1. SbAsSe3 [P21/c, #14]: r²SCAN+rVV10 shear modulus μ 13 GPa, modulus of elasticity 33 GPa
2. GaIn7O12 [C2/c, #15]: r²SCAN shear modulus μ 68 GPa, modulus of elasticity 179 GPa
3. Ru3Mo [P63/mmc, #194]: r²SCAN shear modulus μ 172 GPa, modulus of elasticity 439 GPa
4. Ca2Ni2Rh [Immm]: r²SCAN shear modulus μ 37 GPa, modulus of elasticity 97 GPa
5. Mo2SrBaO6 [Fm-3m, #225]: r²SCAN shear modulus μ 93 GPa, modulus of elasticity 239 GPa
6. Bi2TlTe [P4/mmm, #123]: r²SCAN+rVV10 shear modulus μ 14 GPa, modulus of elasticity 38 GPa
7. Re2N [P63/mmc, #194]: r²SCAN shear modulus μ 209 GPa, modulus of elasticity 538 GPa
8. ScMg2Rh3 [P4/mmm]: r²SCAN shear modulus μ 66 GPa, modulus of elasticity 169 GPa